{"compound": "the reaction AlHI* → AlI* + H* on Al/Cu-terminated θ-CuAl2(101)", "method": "rev-vdW-DF2", "remark": "this method missed its lab check; the saddle has no imaginary mode on a rigid slab", "activation barrier from the adsorbed reactant [eV]": 0.26}
{"compound": "reaction Ru(CH2CHCHCH2)(PhEt)* → Ru(CH2CHCHCH2)* + PhEt* on Ru(10-15) precovered with 5.9 NH per nm²", "system": "1.69 nm² cell, PhEt: ethylbenzene", "method": "optB88-vdW//rev-vdW-DF2", "remark": "the same calculation in rev-vdW-DF2 missed its lab check on clean surfaces' barriers; the layer rearranges into a higher form than its reference, and a lower one may exist; the barrier may be far too high, as the path may not begin at the reactant's lowest pose; the search may have missed a lower arrangement of the layer", "activation barrier from the adsorbed reactant [eV]": 0.79}
{"compound": "the reaction CH3CH(CH3)OH* → CH3CH(CH2)OH* + H* on Mo(110) precovered with 2.3 (EtCp) per nm²", "system": "1.75 nm² cell", "method": "r2SCAN+rVV10//rev-vdW-DF2", "remark": "the same calculation in rev-vdW-DF2 missed its lab check on clean surfaces' barriers", "activation barrier from the adsorbed reactant [eV]": 0.98, "energy of the transition state relative to the gas-phase reactant [eV]": 0.21}
{"compound": "reaction Al(C2H5)* → Al* + C2H5* on Al-terminated D023-ZrAl3(110)", "method": "rev-vdW-DF2", "remark": "this method missed its lab check", "activation barrier from the adsorbed reactant [eV]": 0.77}
{"compound": "elementary step CH2C(CH)O* → CH2C(C)O* + H* at the Al/Ru-terminated (110) surface of RuAl", "method": "r2SCAN+rVV10//rev-vdW-DF2", "remark": "the same calculation in rev-vdW-DF2 missed its lab check; the slab's lower magnetic state isn't used", "activation barrier from the adsorbed reactant [eV]": 0.76}
{"compound": "reaction Rh(acac)(cod)* → Rh(acac)* + cod* on Rh(211) precovered with 7.3 CO per nm²", "system": "1.78 nm² cell, acac: acetylacetonate, cod: 1,5-cyclooctadiene", "method": "r2SCAN+rVV10//rev-vdW-DF2", "remark": "the same calculation in rev-vdW-DF2 missed its lab check on clean surfaces' barriers; DFT didn't follow the whole path; the slab's lower magnetic state isn't used", "activation barrier from the adsorbed reactant [eV]": 2.70, "energy of the transition state relative to the gas-phase reactant [eV]": 0.03}
{"compound": "HCOOH* → COOH* + H* on Ir(111) already carrying 2.9 × 10¹⁴ PF3/cm²", "system": "surface cell area 1.03 nm²", "method": "rev-vdW-DF2", "remark": "this method missed its lab check on clean surfaces' barriers", "activation barrier from the adsorbed reactant [eV]": 0.61, "reverse activation barrier from the separately adsorbed products [eV]": 1.33, "energy of the transition state less that on the clean surface, both relative to the gas [eV]": -0.05}
{"compound": "CH3CH2I* → C2H5* + I* on Cu(111)", "method": "r2SCAN+rVV10//rev-vdW-DF2", "remark": "the same calculation in rev-vdW-DF2 missed its lab check; a structure isn't fully relaxed", "activation barrier from the adsorbed reactant [eV]": 0.17, "energy of the transition state relative to the gas-phase reactant [eV]": -0.70}
{"compound": "the reaction Ni(tmeda)* → Ni* + tmeda* on Si-terminated NiSi2(111) precovered with 15.6 Ni per nm²", "system": "1.15 nm² cell, tmeda: tetramethylethylenediamine", "method": "RPBE//rev-vdW-DF2", "remark": "the barrier may be too high, as the path starts above the reactants' lowest state; the saddle has no imaginary mode on a rigid slab; the program warned about an electronic state", "activation barrier from the adsorbed reactant [eV]": 0.95, "reverse activation barrier from the separately adsorbed products [eV]": 0.85, "energy of the transition state less that on the clean surface, both relative to the gas [eV]": 1.13}
{"compound": "reaction Al(EtCp)(CH3)2* → Al(EtCp)(CH3)* + CH3* on Al-terminated Ni2Al3(10-11)", "method": "optB88-vdW//rev-vdW-DF2", "remark": "the same calculation in rev-vdW-DF2 missed its lab check; an adsorbate's ring lies on the surface, and has nearly left its metal; the saddle has no imaginary mode on a rigid slab; the saddle is mainly another motion than the bond's breaking; further bonds break past the saddle", "activation barrier from the adsorbed reactant [eV]": 0.17}
{"compound": "WOF4* → WF4* + O* on I-precovered, Si-terminated tetragonal WSi2(112) (5.6 I/nm²)", "system": "surface cell area 1.24 nm²", "method": "optB88-vdW//rev-vdW-DF2", "remark": "the same calculation in rev-vdW-DF2 missed its lab check on clean surfaces' barriers; the surface itself rearranges; the layer has a lower arrangement that the search missed; the layer rearranges into a higher form than its reference, and a lower one may exist; may include a further rebuilding of the surface; DFT didn't follow the whole path", "activation barrier from the adsorbed reactant [eV]": 2.50}
{"compound": "SiI2OCH3* scission to SiIOCH3* + I* on Si-terminated ZrSi2 (021) (axis convention c < a < b)", "method": "RPBE//rev-vdW-DF2", "activation barrier from the adsorbed reactant [eV]": 0.30}